First-principles data

r2SCAN+rVV10 gives an unsupported 6-cation-layer (101) slab cleaved from ferroelectric o-ZrO2 (Pca21) (c as the polar axis, 1×2 slab, 1 O²⁻ removed from the negative side and placed on the positive side in each 74 Å² cell) (remark: not checked against measurements) an effective coordination number in cation layer 1 (counted from the polarization's positive face) of 5.2, an effective coordination number in cation layer 2 (counted from the polarization's positive face) of 6.8, an effective coordination number in cation layer 3 (counted from the polarization's positive face) of 6.7, an effective coordination number in cation layer 4 (counted from the polarization's positive face) of 6.7, an effective coordination number in cation layer 5 (counted from the polarization's positive face) of 6.2 and an effective coordination number in cation layer 6 (counted from the polarization's positive face) of 5.0.